Calculated properties

Within r2SCAN, ScZr2TaC4 (P2/m) is found to have an average partial charge on scandium by Bader partitioning of 1.73 e, an average partial charge on zirconium by Bader partitioning of 1.99 e, an average partial charge on tantalum by Bader partitioning of 2.07 e and an average partial charge on carbon by Bader partitioning of -1.94 e.

HgAlSeBr (P3m1) was studied in r²SCAN+rVV10, where its number of 5d electrons per mercury atom in filled states equals 10, its Hg 5d-band center vs. VBM (occupied states) equals -4.75 eV, its number of 3p electrons per aluminum atom in filled states equals 1.6, its number of 4p electrons per selenium atom in filled states equals 4.6, its Se 4p-band center vs. VBM (occupied states) equals -3.60 eV and its number of 4p electrons per bromine atom in filled states equals 5.4.